Calculated properties

According to HSE06 hybrid DFT, KLaMnO₆W (P2₁, #4) has a ΔH_f of -2.54 eV/atom.

According to r2SCAN meta-GGA, Ge₉O₂₄Sn₇ (R3, #146) has an ε_∞ (r2SCAN) of 4.07.

According to r2SCAN meta-GGA, Co₄IrPd₄ (C2/m, #12) has a volume per atom of 13.3 Å3/atom.

According to r2SCAN meta-GGA, PrPaO4 (Pbcm) (remark: 4f levels left out) has a calculated E_gap of 3.23 eV.

According to r2SCAN meta-GGA, C₆Li (P6/mmm, #191) has a mass per unit volume of 2.22 g/cm³, an energy relative to the most stable decomposition products of 2 meV per atom, a cohesive energy E_c of 6.78 eV/atom and a Fermi-level density of states of 0.16 per eV per atom.

At the the study of adsorption in HSE06+D4 (starting from r2SCAN's structures) level, C₄Hg₂Sc₂Ta₃(0001) surface (R-3m, #166) shows an energy of adsorption of oxygen from D4-corrected HSE06 of 1.89 eV.

At the r2SCAN meta-GGA level, Ti19S20 (Cm) shows a ΔH_f of -1.62 eV/atom.

According to r2SCAN meta-GGA, C₃K₂O₆Zr₆(0001) surface (P-31m, #162) has an E_surf of 0.40 J m-2.

According to r2SCAN meta-GGA, BaKO₆ScW(001) surface (P4/nmm, #129) has an ionization potential of 4.38 eV.

According to r2SCAN+rVV10, Ge₄KNi₄Sc₁₆Te₁₆ (P-6m2, #187) has a net magnetization of 0.00 μB per atom.

According to r2SCAN+U, γ-Cu₂O₇V₂ has a net magnetization of 0.00 μB per atom.

At the r2SCAN meta-GGA level, Co₅FeSi₂ (P4/mmm, #123) shows a ΔH_f of -0.34 eV/atom.

At the HSE06 hybrid DFT level, MgGeP2 (I-42d) shows a volume per atom of 22.0 Å3/atom.

According to r2SCAN meta-GGA, AlCa₃Sc₃Si₂ (Fmmm, #69) has a ΔH_f of -0.43 eV/atom.

At the r2SCAN meta-GGA level, AlCo(001) surface (Imma, #74) shows an E_surf of 1.95 J m-2.

According to r2SCAN meta-GGA, GeLaRu (I4/mmm, #139) has a volume per atom of 22.4 Å3/atom.

According to r2SCAN meta-GGA, C₆Sc₆U (R-3, #148) has a shear elastic modulus of 84 GPa and a Young's modulus of 207 GPa.

At the HSE06 hybrid DFT level, Ge₂Sr (Pnma, #62) shows a calculated E_gap of 0.73 eV.

According to r2SCAN+rVV10, BrFeN₇₀W₄ (P1, #1) has a ΔH_f of 0.50 eV/atom.

According to r2SCAN meta-GGA, GaMnN₂(011) surface (Pna2₁, #33) (remark: may be polar) has an E_surf of 1.75 J m-2.

At the r2SCAN+rVV10 level, Cs2GaTaSe4S (C2/m) shows a ΔH_f of -1.09 eV/atom.

At the r2SCAN+rVV10 level, NbMoPt6 (P4/mmm) shows a mass per unit volume of 18.49 g/cm³, an energy relative to the most stable decomposition products of 34 meV per atom, a cohesive energy E_c of 6.69 eV/atom and a Fermi-level density of states of 0.61 per eV per atom.

At the r2SCAN meta-GGA level, Ge₃Y (Cmcm, #63) shows a ΔH_f of -0.47 eV/atom.

At the r2SCAN meta-GGA level, Au₂C₂SiTi₄(0001) surface (P6₃/mmc, #194) shows an E_surf of 0.81 J m-2.